Calculated properties

- gaseous Se(iPr)Cl, name: chloro(isopropyl)selenium: ωB97M-V//ωB97X-D3(BJ) (remark: not checked against measurements) vertical ionization energy 8.61 eV, adiabatic IE 8.50 eV, vertical electron affinity (VEA) 0.01 eV, EA_ad 1.46 eV, anion vertical detachment energy 2.98 eV
- gaseous Hhfac, name: hexafluoroacetylacetone (enol): ωB97M-V//ωB97X-D3(BJ) vertical ionization energy 10.60 eV, adiabatic IE 10.18 eV, EA_ad 1.66 eV
- gaseous Rh(allyl)3, name: tris(allyl)rhodium: PBE0-D3(BJ)//ωB97X-D3(BJ) (remark: not checked against measurements) vertical ionization energy 7.56 eV, adiabatic IE 6.92 eV, EA_ad (rearranged anion structure) 0.11 eV, vertical detachment energy of the rearranged negative ion 1.36 eV
- gaseous PbBr, name: lead monobromide: ωB97M-V//ωB97X-D3(BJ) (remark: not checked against measurements) vertical ionization energy 7.41 eV, adiabatic IE 7.34 eV, vertical electron affinity (VEA) 1.08 eV, EA_ad 1.25 eV, anion vertical detachment energy 1.31 eV
- gaseous SiMe3(OMe), name: methoxytrimethylsilane: PBE0-D3(BJ)//ωB97X-D3(BJ) (remark: not checked against measurements) vertical ionization energy 9.49 eV, adiabatic IE 9.02 eV
- gaseous SH(OMe), name: hydrido(methoxo)sulfur: PBE0-D3(BJ)//ωB97X-D3(BJ) (remark: not checked against measurements) vertical ionization energy 9.47 eV, adiabatic IE 8.73 eV, EA_ad 0.36 eV, anion vertical detachment energy 2.32 eV
- gaseous NbBr2, name: niobium dibromide: CCSD(T)//ωB97X-D3(BJ) (remark: not checked against measurements) vertical ionization energy 8.31 eV, adiabatic IE 7.97 eV, vertical electron affinity (VEA) 1.38 eV
- gaseous Rh(allyl)(CO)3, name: (allyl)tricarbonylrhodium: PBE0-D3(BJ)//ωB97X-D3(BJ) (remark: not checked against measurements) vertical ionization energy 8.00 eV, adiabatic IE 7.44 eV, EA_ad (rearranged anion structure) 0.81 eV, vertical detachment energy of the rearranged negative ion 1.69 eV
- gaseous TaCl3(OMe), name: trichloro(methoxo)tantalum: ωB97M-V//ωB97X-D3(BJ) (remark: not checked against measurements) vertical ionization energy 7.36 eV, adiabatic IE 6.50 eV, vertical electron affinity (VEA) 0.85 eV
- gaseous SiH2I2, name: diiodosilane: B2GP-PLYP-D3(BJ)//ωB97X-D3(BJ) vertical ionization energy 9.45 eV
- gaseous nacnac, name: the neutral radical of the N,N'-dimethyl-2,4-pentanediiminato ligand: r2SCAN-D4//ωB97X-D3(BJ) (remark: not checked against measurements) vertical ionization energy 7.68 eV, ionization energy (adiabatic, cation rearranged) 4.55 eV, vertical electron affinity (VEA) 1.27 eV, anion vertical detachment energy 1.81 eV
- gaseous Se(SiMe3)2, name: bis(trimethylsilyl)selenium: PBE0-D3(BJ)//ωB97X-D3(BJ) (remark: not checked against measurements) vertical ionization energy 8.10 eV, adiabatic IE 7.75 eV
- gaseous GeCl4(PMe3), name: tetrachloro(trimethylphosphine)germanium: r2SCAN-D4//ωB97X-D3(BJ) (remark: not checked against measurements) vertical ionization energy 9.11 eV, adiabatic ionisation energy (cation relaxes to weakly associated fragments) 7.39 eV, vertical electron affinity (VEA) 0.72 eV, EA_ad 1.87 eV, anion vertical detachment energy 2.76 eV
- gaseous GeMe3(CH2tBu), name: trimethyl(neopentyl)germane: PBE0-D3(BJ)//ωB97X-D3(BJ) (remark: not checked against measurements) vertical ionization energy 9.18 eV, adiabatic IE 8.27 eV
- gaseous GaCl3(PH3), name: trichloro(phosphine)gallium: PBE0-D3(BJ)//ωB97X-D3(BJ) (remark: not checked against measurements) vertical ionization energy 10.48 eV, EA_ad (anion is a loosely bound fragment complex) 1.38 eV, vertical detachment energy (VDE) of the anion as a loosely bound fragment complex 3.37 eV
- gaseous SOF4, name: thionyl tetrafluoride: CCSD(T)//ωB97X-D3(BJ) (remark: not checked against measurements) vertical ionization energy 13.45 eV, adiabatic IE 12.27 eV, anion vertical detachment energy 4.38 eV